Computed values

Task: estimate the RPBE//rev-vdW-DF2 result for NO adlayer on Si-terminated C54-TiSi2(111) (A = 1.36 nm²) (remark: not checked against measurements; the surface itself rearranges; at best metastable in rev-vdW-DF2; lies above a mixture of thinner and denser layers in rev-vdW-DF2).
Answer: integral adsorption energy per adsorbate at 7.3 nm⁻² (negative if bound) -1.34 eV

Task: estimate the RPBE//rev-vdW-DF2 result for an adlayer of NO on Mo(111) (1.2 nm² cell) (remark: the surface itself rearranges; at best metastable in rev-vdW-DF2; a forced packing, past saturation).
Answer: integral adsorption energy per adsorbate at 17.5 nm⁻² (negative if bound) -1.34 eV

Q: What does rev-vdW-DF2 give for an adlayer of NO on Mo/Si-terminated tetragonal MoSi2(110) (1.25 nm² cell) (remark: not checked against measurements; at best metastable in rev-vdW-DF2)?
A: The integral adsorption energy per adsorbate at 0.8 nm⁻² (negative if bound) is -3.18 eV and the integral adsorption energy per adsorbate at 6.4 nm⁻² (negative if bound) is -2.62 eV.

Q: What does optB88-vdW//rev-vdW-DF2 give for a layer of NO adsorbed on the silicon-terminated (210) face of HfSi (indexed with b < c < a) (A = 1.07 nm²) (remark: not checked against measurements)?
A: The integral adsorption energy per adsorbate at 0.9 nm⁻² (negative if bound) is -3.39 eV, the integral adsorption energy per adsorbate at 3.7 nm⁻² (negative if bound) is -3.29 eV and the integral adsorption energy per adsorbate at 5.6 nm⁻² (negative if bound) is -3.00 eV.